First-principles data

| Compound | Space group | System | Theory | Remark | Result | measured |
|---|---|---|---|---|---|---|
| (100)-oriented Ba1 Cl1 H1 surface | P4/nmm | t_film = 6.5 Å | PBE | - | valence band maximum below the vacuum level 4.4 eV | - |
| Hf2 In1 Li1 Rh4 | R-3m | neutral hafnium on the lithium site (HfLi), periodic cell with 32 atoms | PBEsol | - | avg. 1NN radial relaxation around the defect (+ outward, − inward) -0.015 angstrom; maximum atomic displacement in the host lattice 0.075 angstrom | - |
| (10-10)-oriented Br3 Ca1 Cs1 surface | P6_3/mmc | t_film = 13.4 Å | r2SCAN | - | valence band maximum below the vacuum level 6.4 eV | - |
| (10-10)-oriented Re1 Si1 Zr1 surface | P-62m | t_film = 18.0 Å | PBEsol | - | surface formation energy 3.0 J/m² | - |
| Ge2 Sb1 Ta1 | R3m | - | PET-MAD-S 1.6 (machine-learned potential) | - | formation enthalpy 0.2 eV per atom | - |
| Au1 Ga1 Zn1 | - | slab model of the (10-10) surface, slab thickness of about 12 Å, indexed in the ordered cell, Au atoms nearest the surface replaced with Ag | r2SCAN | - | vacuum work function 4.6 eV | - |
| (101)-oriented Au1 Pt1 surface | P4/mmm | t_film = 6.4 Å | PBEsol | - | vacuum work function 5.3 eV | - |
| zinc-blende SiGe | F-43m | - | PET-OMat-S (machine-learned potential) | - | bulk modulus K 73 GPa | - |
| Au1 In8 Pd1 | C222 | - | LDA | doubtful: it includes the strain energy of another functional's geometry | energy of mixing ΔE_mix (reference states: AuIn4 and PdIn4, both in space group Ccce) -0.794 meV/atom | - |
| CsTl3Pb4Br12 | Pm | - | PBE0@PBE | - | calculated band gap Eg 4.2 eV | - |
| L11 NiCu | - | neutral interstitial hydrogen atom (H_i), 32-atom cell, Cu-rich growth conditions | SevenNet-0 (machine-learned potential) | - | energy of formation 0.0 eV | - |
| Al3BAs4 | P3m1 | O substituting for As (site 4 of 4), 1 in 16 | MACE-MPA-0 (machine-learned potential) | - | ΔE_sub -2.5 eV | - |
| chalcopyrite AgAlSe2 | I-42d | (110) surface, 6.4 Å film | r2SCAN | - | surface formation energy 0.4 J/m² | - |
| PbZnO2 | P4mm | sheet, 1 layer | PBE | doubtful | electron affinity (EA) 2.5 eV | - |
| (11-20)-oriented wurtzite AlN surface | - | t_film = 7.8 Å | HSE06@PBE | - | calculated direct gap Eg,dir 4.013 eV | bulk AlN (2H, P63mc): band gap 6.2 eV (300 K) |
| Cd1 Pb4 Te5 | I4/m | - | r2SCAN | - | volume 34 Å^3/atom | - |